DFT results

Calculations on the HfN/2.4 nm HfO2/0.5 nm SiO2 gate stack whose O layer contains 2 C and 1 N with PBEsol interface line-up with HSE06 oxide band edges yield an effective metal work function of 4.38 eV.

Calculations on the (010) surface of CoB (space group Cmcm) (no spin) with r2SCAN yield a work function of 5.12 eV.

Calculations on the ZrN/HfO2 (1.8 nm)/SiO2 (0.7 nm) gate stack with 1 Zr in the cap plane, 3 N in the oxygen plane, 2 Hf and 2 Sc in the contact plane and 2 C in the second plane with PBEsol interface lineup with HSE06 oxide band edges yield an effective metal work function of 3.97 eV.

Calculations on oxovanadium(V) phosphate (space group P4/n, no. 85) with r2SCAN+rVV10 yield a net magnetization of 0.00 μB per atom.

Calculations on the (001) facet of Ni2Pd2Bi3Sb (space group Pmm2, no. 25) with PET-MAD yield an E_TS for H2 dissociation (relaxed and evaluated with an ML potential) of -0.03 eV and a machine-learned force field (MLFF) energy of side-by-side H2 dissociation products at MLFF-optimized geometries of -0.13 eV.

Calculations on AgPbOBr (space group P4/nmm) with HSE06+D3 yield a calculated bandgap of 1.26 eV.

Calculations on EuScF5 (space group Immm, no. 71) with r2SCAN yield an E_form of -4.14 eV per atom.

Calculations on Mo2AlB2 (space group P4/mbm, no. 127) with r2SCAN yield a net magnetization of 0.00 μB per atom.

Calculations on polar HfO2 with an O_3c vacancy next to La and Mg (Δμ(O) = −2 eV) with r2SCAN (Freysoldt) yield a thermal trap depth (1st electron) of 1.06 eV, an effective correlation energy U_eff of 0.891 eV and an E_bind of 3.10 eV.

With r2SCAN, we obtain for Nd2RhSn6 (space group I4mm, no. 107) (remark: 4f moments left out) a net magnetization of 0.00 μB per atom.

Calculations on ZnW2O2S5 (space group C2, no. 5) with r2SCAN+D4 yield a density of 4.27 g/cm^3 and a signed distance to the hull of all other phases (positive above) of 317 meV/atom.

With r2SCAN, we obtain for the (0001) facet of La2IrSi3 (space group P6/mmm, no. 191) a surface energy per unit area of 1.55 J m⁻².